Simulation summary

reaction CO* → C* + O* on Al-terminated RuAl(100) precovered with 11.2 CO per nm², lateral cell area: 1.07 nm² by RPBE//rev-vdW-DF2 (remark: the surface itself rearranges; it binds differently on the clean surface) => energy of the transition state less that on the clean surface, both relative to the gas 2.96 eV
reaction SiH$_3$N(CH$_3$)$_2$* → SiH$_2$N(CH$_3$)$_2$* + H* on Ni/Si-terminated NiSi(111) precovered with 1.9 (EtCp) per nm², lateral cell area: 1.54 nm² by RPBE//rev-vdW-DF2 (remark: the saddle has no imaginary mode on a rigid slab; the saddle is mainly another motion than the bond's breaking; the clean surface's cell may differ in width; the clean surface's value is doubtful) => energy of the transition state less that on the clean surface, both relative to the gas 0.74 eV